r2SCAN+rVV10 predicts that a sheet of SnSb$_{2}$Te$_{4}$ (R-3m) (2-layer) has an electron band mass of 0.11 m_e.
PBE+D3(BJ) gives a sheet of HfSn$_{2}$Se$_{6}$ (C2/m) (1L) an electron band mass of 0.42 m_e.
GGA-PBEsol predicts that YSc2AlN4 (Pmm2) (remark: doubtful: the gap is so narrow that the bands may be inverted) has an electron band mass of 0.18 m_e.
GGA-PBEsol gives Ca3AsPO8 (R3m) an electron band mass of 0.51 m_e.
DFT-LDA gives ordered Ge$_{0.25}$Sn$_{0.25}$Si$_{0.5}$O$_{2}$ (Pmmm) an electron band mass of 0.33 m_e.
DFT-LDA predicts that ordered In$_{0.5}$Ga$_{0.5}$S$_{0.5}$Se$_{0.5}$ (P6$_{3}$mc) has an electron band mass of 0.11 m_e.
TASK predicts that ordered Sn$_{0.25}$Ge$_{0.5}$Si$_{0.25}$O$_{2}$ (Pm) has an electron band mass of 0.32 m_e.
GGA-PBE gives Al5P3As2 (R3m) an electron band mass of 0.34 m_e.
LAK predicts that ZrSn3Se8 (P-3m1) has an electron band mass of 0.46 m_e.
r²SCAN gives SrZrO$_{2}$ (R3m) an electron band mass of 1.04 m_e.
GGA-PBEsol gives Y$_{4}$Ti$_{3}$SnO$_{14}$ (R-3m) an electron band mass of 1.51 m_e.
r²SCAN gives ScInO$_{3}$ (R3c) an electron band mass of 0.40 m_e.
GGA-PBE gives Li$_{3}$PSe$_{4}$ (I-42m) an electron band mass of 1.06 m_e.
GGA-PBE predicts that LuSc$_{3}$Ga$_{2}$Al$_{2}$O$_{12}$ (R3) has an electron band mass of 0.54 m_e.
mBJ gives HfSnSi$_{2}$O$_{8}$ (Imm2) an electron band mass of 0.41 m_e.
GGA-PBE predicts that KRbSn$_{2}$O$_{3}$ (R-3m) has an electron band mass of 0.33 m_e.
GGA-PBEsol gives Os$_{3}$RuP$_{8}$ (C2/m) an electron band mass of 0.79 m_e.
rVV10 predicts that a sheet of Bi$_{3}$SbSeTe$_{5}$ (Cm) (2-layer) has an electron band mass of 0.08 m_e.
GGA-PBEsol gives ordered AgMg$_{2}$GaSe$_{3.5}$S$_{0.5}$ (Pm) an electron band mass of 0.15 m_e.
GGA-PBEsol predicts that a sheet of ordered MoSe$_{0.5}$S$_{1.5}$ has an electron band mass of 0.50 m_e.
GGA-PBEsol predicts that GdAlO3 (C2/m) has an electron band mass of 0.90 m_e.
GGA-PBE gives ordered K$_{0.5}$Na$_{0.5}$Ta$_{0.5}$Nb$_{0.5}$O$_{3}$ (Pmmm) an electron band mass of 0.40 m_e.
PBE+D3 predicts that a sheet of BiSbSTe2 (R3m) (2 layers) has an electron band mass of 0.09 m_e.
r2SCAN+D4 predicts that CdCl$_{2}$ (R-3m) has an electron band mass of 0.38 m_e.
AM05 gives CsTl$_{3}$Pb$_{4}$Br$_{12}$ (Pm) an electron band mass of 0.46 m_e.
PBE+D3(BJ) gives a sheet of MoSeTe (P6$_{3}$mc) (2-layer) an electron band mass of 0.59 m_e.
DFT-LDA predicts that Zr$_{2}$TiSnN$_{4}$Cl$_{4}$ (Fmm2) has an electron band mass of 0.64 m_e.
PBE+D3(BJ) gives W2MoS3Se3 (Cm) (remark: doubtful) an electron band mass of 0.56 m_e.
GGA-PBE predicts that CsGeCl$_{3}$ (P2$_{1}$/m) has an electron band mass of 1.36 m_e.
PW91 gives ordered AlSb$_{0.5}$P$_{0.5}$ (P-4m2) an electron band mass of 0.19 m_e.
PBE+D3(BJ) predicts that ordered Mg$_{0.5}$Zn$_{0.5}$Ge$_{0.5}$Si$_{0.5}$O$_{3}$ (R3) has an electron band mass of 0.32 m_e.
GGA-PBE gives Si3Ge3N8 (R-3m) an electron band mass of 0.33 m_e.